Ca6Se3O2 in C2/m (+0.5% biaxial strain in the (001) plane) was studied in LDA, where its calculated band-gap energy equals 0.00 eV.

Ti₂HfRh₃ in P4/mmm, #123 (in the Ti₂NbRh₃ lattice) was studied in HSEsol, where its calculated band-gap energy equals 0.00 eV.